monoclinic BiSbSTe₂ [Cm] / r2SCAN meta-GGA / conduction-band effective mass 0.15 m0
(112̄0) hexagonal Si₂CGe surface [P6₃mc], 3.4 Å thick film / DFT (PBEsol) / surface formation energy 0.50 J/m^2
TiTaSiGe [Cm], (010) surface, 7.1 Å film / DFT (PBE) / electron work function 4.25 eV
tetragonal Al₄P₃As [I4̄2m], neutral O interstitial, biaxially strained by -0.5% in the (001) plane, cell of 40 atoms / HSE06@PBE / calculated largest energy gap near the Fermi level 2.333 eV / calculated electronic gap between occupied and empty levels 2.333 eV
NbBr4 [C2/m] / rev-vdW-DF2 / calculated bandgap 0.78 eV
Cu3Ti-type Cu₃Sn, Ag at the Cu position (site 1 of 2), x_Ag = 16.7% / DFT (PBEsol) / DOS near E_F (about ±0.4 eV) 0.254 states/eV per atom
HfSn₃Te₂S₆, 2D form / DFT (PBEsol) (remark: doubtful) / enthalpy of mixing from the two-dimensional end members HfSn₃S₈ and HfSn₃Te₈ of the same structure type 7.964 meV/atom
CrMn2O6, sheet / WC (remark: doubtful: it includes the strain energy of another functional's geometry) / enthalpy of formation -1.70 eV per atom
6R-CaSi2 [R-3m], Cd substituting for Ca, 1 in 8 / PBE+D3(BJ) (remark: doubtful: it includes the strain energy of another functional's geometry) / substitutional energy 2.21 eV
anti-CdI2-type Ag₂F / DFT-LDA / DOS near E_F (about ±0.4 eV) 0.122 states/eV per atom
cubic NaO₃Br [P2₁3] / DFT-LDA / calculated minimum vertical band gap 4.501 eV
Ga3AlIn2N6 [P31m] / PBE+D3(BJ) / calculated bandgap 1.30 eV
(100) tetragonal LaMnAs surface [P4/nmm], 4.0 Å thick film / DFT (PBE) (remark: doubtful: it includes the strain energy of another functional's geometry) / surface formation energy 1.05 J/m^2
(112̄0) trigonal MgZnO₂ surface [P3m1], 9.9 Å thick film / r2SCAN meta-GGA (remark: doubtful: it includes the strain energy of another functional's geometry) / surface formation energy 1.32 J/m^2
tetragonal MnSi₂ [I4/mcm], As at the Si position, 1/16 substitution / DFT (PBEsol) / DOS near E_F (about ±0.4 eV) 0.700 states/eV per atom
rhombohedral ScNbCo₂Sb₂ [R3m] / PET-OMat-S (machine-learned potential) / frequency of the lowest Γ-point optical mode (negative values denote imaginary frequencies) 122.4 cm^-1